Calculated properties

[DFT-PBEsol] orthorhombic MnTiBaAs2O (Pmmm): magnetization M = 0.49 μB/atom
[DFT (LDA)] orthorhombic ordered In0.25Al0.75Sb (Pmm2): volume = 29.9 Å3/atom
[DFT-PBEsol] rhombohedral Al2Ga3As2Sb3 (R3m): volume = 26.2 Å3/atom
[OFR2] cubic perovskite barium ruthenate (Pm-3m): spin polarisation of the electronic states near the Fermi level = -10.87 %
[DFT (LDA)] monoclinic ordered Zr0.5Ti0.5Te2 (C2/m), +2.4% uniaxial deformation along [100] (remark: without LO-TO splitting): highest optical phonon frequency at Γ = 249 cm⁻¹
[AM05] trigonal ordered PbGe0.5Sn0.5 (P3m1): DOS within ~0.2 eV of E_F = 0.191 states/eV per atom
[DFT-HSE06] triclinic Ba2Te2SeS (P1), (001)-plane biaxial strain: -1.2%: longest Ba bond length in the first coordination shell = 3.664 Å, ε_⊥ (normal to the (001) plane) = 1.179 %
[DFT-r2SCAN] trigonal Al2NP (P3m1): ΔE_f = -0.87 eV per atom
[DFT-PBEsol] hexagonal InCuTi4N2 (P-6m2): electrical resistivity at 300 K = 65.8 μΩ·cm
[DFT-PBEsol] trigonal C5Ge4Si3 (P3m1): DOS within ~0.4 eV of E_F = 0.192 states/eV per atom
[r2SCAN+SOC] cubic Al4YSr (F-43m), +1% equibiaxial strain in (110), other strain components zero: DOS within ~0.2 eV of E_F = 0.544 states/eV per atom, strain-induced change in total energy = 2.229 meV atom⁻¹, average in-plane stress (σ_xx + σ_yy)/2 (tensile > 0) = 1.573 GPa
[DFT-HSE06] trigonal ZnCa2F6 (P-3m1): ΔE_f = -3.39 eV per atom
[DFT-PBEsol] trigonal Zn3Cd3S4Te2 (P3m1): average electron effective mass = 0.10 m_0
[PET-OMAD-S (machine-learned potential)] tetragonal ordered Hf0.5Zr1.5P (I4mm): arithmetic mean of the Voigt and Reuss shear moduli = 60.84 GPa, modulus of elasticity (Hill average) = 159.7 GPa, second-order elastic constant C11 = 184.8 GPa, second-order elastic constant C12 = 146.6 GPa, second-order elastic constant C13 = 81.73 GPa, second-order elastic constant C33 = 289.0 GPa
[DFT-PBEsol] paramontroseite vanadium dioxide, applied [001]–[100] shear of +1.8%: lowest Γ-point phonon frequency excluding acoustic modes (imaginary reported as negative) = 56.67 cm⁻¹
[DFT-PBEsol] monoclinic silica (P2_1): lowest Γ-point phonon frequency excluding acoustic modes (imaginary reported as negative) = 37.44 cm⁻¹, average high-frequency dielectric constant = 2.226, n_avg (long-wavelength limit, mean over directions) = 1.492 [experimental value: SiO2 (amorphous): electronic permittivity = 2.15 (high-frequency dielectric constant); SiO2 (quartz, P3121): refractive index = 1.553 (at 589.3 nm, 293 K)]